Calculated properties

Task: estimate the r2SCAN+rVV10 with HSE06 band edges result for Sb(0001) on BaO-ended BaZrO3(001) (cubic perovskite structure).
Answer: φ_Bn 2.99 eV